Calculated properties

Q: What does r2SCAN give for Mn₃Al₉Ge (P6₃/mmc)?
A: The shear modulus is 63 GPa and the Young's modulus is 157 GPa.

Task: estimate the r2SCAN+rVV10 result for TbBiCl₆ (C2).
Answer: shear modulus 6 GPa and Young's modulus 15 GPa

Q: What does r2SCAN give for Ra5Nb5O17 (Immm)?
A: The shear modulus is 55 GPa and the Young's modulus is 141 GPa.

Q: What does r2SCAN give for W₂Al (P4₂/mnm)?
A: The shear modulus is 132 GPa and the Young's modulus is 336 GPa.

Q: What does r2SCAN give for Hf₂GeC MAX phase?
A: The shear modulus is 104 GPa and the Young's modulus is 258 GPa.

Task: estimate the r2SCAN+rVV10 result for YbMg₂Bi₂ (P3̄m1).
Answer: shear modulus 27 GPa and Young's modulus 68 GPa

Task: estimate the r2SCAN+U+rVV10 result for Mn₃(SeO₃)₄ (P1̄).
Answer: shear modulus 16 GPa and Young's modulus 41 GPa

Task: estimate the r2SCAN result for Li₂TeO₄ (P4₁22).
Answer: shear modulus 46 GPa and Young's modulus 115 GPa

Task: estimate the r2SCAN result for La₅ScIn₆ (Immm).
Answer: shear modulus 20 GPa and Young's modulus 54 GPa

Task: estimate the r2SCAN+U result for NiMnF₆ (R3̄).
Answer: shear modulus 40 GPa and Young's modulus 89 GPa

Q: What does r2SCAN+rVV10 give for ordered CdTe₀.₇₅S₀.₂₅ (P4̄m2)?
A: The shear modulus is 14 GPa and the Young's modulus is 38 GPa.

Task: estimate the r2SCAN result for MnIr₂ (Cm).
Answer: shear modulus 136 GPa and Young's modulus 347 GPa

Task: estimate the r2SCAN result for Ti2VO5 (C2/c).
Answer: shear modulus 88 GPa and Young's modulus 230 GPa

Q: What does r2SCAN give for LaTi7Ta8C16 (P-1)?
A: The shear modulus is 187 GPa and the Young's modulus is 456 GPa.

Task: estimate the r2SCAN result for Sr₂Ag₆In (P3̄m1).
Answer: shear modulus 13 GPa and Young's modulus 37 GPa

Q: What does r2SCAN give for BaZnOTe (P6₃mc)?
A: The shear modulus is 24 GPa and the Young's modulus is 61 GPa.